DFT results

Task: estimate the DFT-PBEsol result for Li2SiS3 [Imm2] (remark: without LO-TO splitting).
Answer: highest phonon wavenumber at q = 0 (without LO–TO splitting) 591 cm^-1

Task: estimate the DFT-r2SCAN result for ordered Mg0.5Zn0.5O [P4/mmm] (-3% uniaxial deformation along [110]).
Answer: elastic strain energy 6.192 meV/atom and σ (uniaxial, tension positive) -7.276 GPa